Calculated properties

At the r2SCAN level, the 119Sn nuclear gamma resonance (NGR) spectrum of La₂AgAuSn₂ intermetallic [P3m1] shows a mean isomer shift against CaSnO3 or SnO2 of 1.83 mm/s. According to r2SCAN, the 119Sn nuclear gamma resonance (NGR) spectrum of Y₂NiSn₄ intermetallic [Amm2] has a mean isomer shift against CaSnO3 or SnO2 of 1.97 mm/s.